A Ga atom (bonded to 5 O at 1.92 to 1.98 Å) in a-InGaZnO4 cooled at a rate of 270 × 10¹² K/s (non-defective cell, melt-quench realization 7) was studied in DFT-r2SCAN (remark: such values missed their lab check; a learned potential made the glass), where its quadrupole coupling C_Q of ⁷¹Ga equals 13.2 MHz and its field-gradient asymmetry η equals 0.57.